Computed values

- splitting of CH2OH* into co-products CH2* and OH* on the (10-15) face of ruthenium: rev-vdW-DF2 (remark: not checked against measurements) reaction energy (each species adsorbed separately) -1.03 eV